First-principles data

[RPBE] wolfram (Im-3m, #229), ordered substitutional alloy with Ir occupying 1/16 of the W sites, charge-neutral W15Ir cell with Pm-3m symmetry, uniaxial tensile loading along [100], all other stress components relaxed to zero (remark: not checked against measurements; earlier instabilities weren't tested): tensile σ_ideal (first true-stress peak) = 21.3 GPa, engineering strain at the peak of the tensile stress–strain curve = 12.5 %, change in ideal tensile strength relative to the pure host = -22.3 %
[PBEsol] aluminium nitride (P63mc, #186), ordered substitutional alloy with C occupying 1/8 of the Al sites, wurtzite-derived Al7CN8 supercell, neutral, Cm, under [0001] uniaxial tension, remaining stresses fully relaxed (remark: not checked against measurements; the cell distorts with no load, and only one orientation of that was followed; earlier instabilities weren't tested): tensile σ_ideal (first true-stress peak) = 28.8 GPa, engineering strain at the peak of the tensile stress–strain curve = 11.2 %, change in ideal tensile strength relative to the pure host = -30.0 %
[r2SCAN] IrSi (Pnma), MnP-type structure, axes b < a < c, in tension along [001], other stresses relaxed (remark: this method missed its lab check): tensile σ_ideal (first true-stress peak) = 26.8 GPa, ideal strength to Young's modulus ratio = 0.133
[r2SCAN] Ti2N (P42/mnm), anti-rutile-type structure, in tension along [001], other stresses relaxed (remark: this method missed its lab check): tensile σ_ideal (first true-stress peak) = 41.9 GPa, ideal strength to Young's modulus ratio = 0.100
[HSE06 on r²SCAN geometries] BAs (F-43m), under a constant hydrostatic tension of 2 GPa, in tension along [111], other stresses relaxed, stress and strain counted from the hydrostatic state (remark: not checked against measurements): ideal tensile strength estimated at the r2SCAN peak strain = 28.5 GPa
[r2SCAN] TaC (Fm-3m), in tension along [111], other stresses relaxed (remark: this method missed its lab check; in r2SCAN an instability sets in before the peak): tensile σ_ideal (first true-stress peak) = 89.1 GPa, ideal strength to Young's modulus ratio = 0.184
[r2SCAN] copper (Fm-3m, #225), ordered substitutional alloy with Ge occupying 1/16 of the Cu sites, neutral Cu15Ge cell of space group Im-3m, uniaxial tension along [110], other stress components relaxed (remark: not checked against measurements; earlier instabilities weren't tested): tensile σ_ideal (first true-stress peak) = 4.87 GPa, engineering strain at the peak of the tensile stress–strain curve = 7.5 %, change in ideal tensile strength relative to the pure host = -10.4 %
[RPBE] titanium(III) nitride (Fm-3m, #225), ordered substitutional alloy with P occupying 1/8 of the N sites, neutral Ti8N7P cell of symmetry Fm-3m, in tension along [100], other stresses relaxed (remark: not checked against measurements; earlier instabilities weren't tested; the pure host has one before its peak): tensile σ_ideal (first true-stress peak) = 25.3 GPa, engineering strain at the peak of the tensile stress–strain curve = 13.7 %, change in ideal tensile strength relative to the pure host = -4.2 %
[RPBE] niobium trialuminide (I4/mmm, #139), D0₂₂, ideal tension in [001], relaxed transverse and shear stresses (remark: the same calculation in r2SCAN missed its lab check; in r2SCAN an instability sets in before the peak): tensile σ_ideal (first true-stress peak) = 28.2 GPa
[RPBE] Mo5Si3 (I4/mcm), W5Si3-type structure, in tension along [001], other stresses relaxed (remark: the same calculation in r2SCAN missed its lab check; in r2SCAN an instability sets in before the peak): tensile σ_ideal (first true-stress peak) = 27.4 GPa
[rev-vdW-DF2] stannic sulfide (P-3m1, #164), 1T, uniaxial stress, tensile along [10-10], other stress components fully relaxed (remark: the same calculation in r2SCAN+rVV10 missed its lab check; in r2SCAN+rVV10 an instability sets in before the peak): tensile σ_ideal (first true-stress peak) = 9.82 GPa
[r2SCAN] Bi substituting for Al at the Σ9 (221)[1-10] symmetric tilt grain boundary in fcc Al, one Bi atom per 0.48 nm² of GB area, tension normal to the GB at 0 K, lateral lattice parameters fixed, 80-site bicrystal, minimum width 5.6 Å, GB spacing 14 Å (remark: not checked against measurements; a rearranged structure's, as it gave way in part first, so it may depend much on the loading steps; usually a few % past an instability): ideal tensile strength (maximum normal stress) = 6.5 GPa
[r2SCAN] barium difluoride (Fm-3m, #225), fluorite structure, uniaxial tension along [100], all other stress components relaxed (remark: this method missed its lab check; in r2SCAN an instability sets in before the peak): tensile σ_ideal (first true-stress peak) = 29.7 GPa, ideal strength to Young's modulus ratio = 0.455
[r2SCAN] Σ7 (21-30)[0001] symmetric tilt grain boundary in hcp Ru, 54-site bicrystal supercell, smallest width 4.3 Å, 12 Å between boundaries, stretched along the boundary normal at 0 K with lateral dimensions fixed, 450 eV energy cutoff (remark: not checked against measurements; usually a few % past an instability): ideal tensile strength (maximum normal stress) = 30.7 GPa
[r2SCAN] beryllium (P63/mmc, #194), stretched along [0001], otherwise unconstrained (remark: this method missed its lab check): tensile σ_ideal (first true-stress peak) = 24.9 GPa, ideal strength to Young's modulus ratio = 0.062
[r2SCAN] boron monophosphide (F-43m, #216), stretched along [100], otherwise unconstrained (remark: this method missed its lab check; in r2SCAN an instability sets in before the peak): tensile σ_ideal (first true-stress peak) = 72.5 GPa, ideal strength to Young's modulus ratio = 0.215